DFT results

HSE06 on r2SCAN geometries gives a Zn atom (bonded to 4 O; 2.56 Å from the defect) at interstitial H (charge +1; as a hydroxyl; nearest metals Zn at 2.6 Å, In at 2.6 Å, In at 2.8 Å, Zn at 2.8 Å and Ga at 3.0 Å) in amorphous In-Ga-Zn oxide (In:Ga:Zn = 1:1:2) (remark: such values missed their lab check; a learned potential made the glass; the sign means little, as η is near 1) a ⁶⁷Zn NMR quadrupolar coupling parameter C_Q of -25.7 MHz.
HISS predicts that a vacant nitrogen site adjacent to cadmium on the gallium site in wurtzite gallium nitride in No. 186 (M$_{tot}$ = 0 μ_B at q = +2, M$_{tot}$ = 1 μ_B at q = +1) (remark: one charge is never the lowest (negative U)) has a ΔQ in the one-dimensional configuration coordinate diagram (+2/+1) of 4.55 amu^½ Å and a largest atomic displacement between the +2 and +1 charge states of 0.30 Å.